Formula & Symmetry & Case & Theory & Remark & Result \\
\hline
hydroxylated monoclinic HfO2 (-111) facet with 2.3 terminal OH and 2.3 μ-OH groups per nm² & - & Hf atom (in HfI3; bonded to 3 I, and to 3 O of the surface) of the adsorbed product of the step O-H* + HfI4 → O-HfI3* + HI, coverage 0.76 per nm² & HSE06 ΔSCF on r2SCAN+rVV10 geometries & its lab check passed, but had no case like this; its calibration, in a metal, may not carry over; the product may have lower forms; less sure for a transition metal in a compound & Hf 4f7/2 core ionization energy (relative to the vacuum level of the surface with no adsorbate, calibrated using one experimental peak) 21.69 eV \\
gas-phase dissociative ionization e⁻ + Hf(NMe2)3(NEtMe) → Hf(NMe2)2(NEtMe) + NMe2⁺ + 2 e⁻ & - & - & r2SCAN-D4//ωB97X-D3(BJ) & not checked against measurements; a ground state's spin is unsure; the ion is taken intact, though it has a lower isomer & thermochemical threshold at 0 K 12.48 eV \\
GaP (gallium(III) phosphide) & - & - & r2SCAN + 3- and 4-phonon and isotope scattering & not checked against measurements & average phonon scattering rate at 0.5 THz and 300 K 0.75 ns⁻¹; average phonon scattering rate at 1 THz and 300 K 6.1 ns⁻¹; average phonon scattering rate at 1.5 THz and 300 K 3.7 ns⁻¹; average phonon scattering rate at 2 THz and 300 K 3.9 ns⁻¹; average phonon scattering rate at 3 THz and 300 K 28 ns⁻¹ \\
TiSi2 (titanium disilicide) & Cmcm, #63 & 0.2 at.% excess Ti & PBEsol + dilute-defect thermodynamics & the same calculation in r2SCAN missed its lab check on diffusion in compounds; a lower path may exist & effective Arrhenius activation energy at 300 °C for vacancy-mechanism diffusion along [010] via V_Ti, vacancy formation included 9.39 eV; effective activation energy for divacancy-mediated diffusion along the b axis at 300 °C (formation + migration) 6.03 eV; effective activation energy for diffusion via Ti interstitials along the b axis at 300 °C (formation + migration) 6.67 eV \\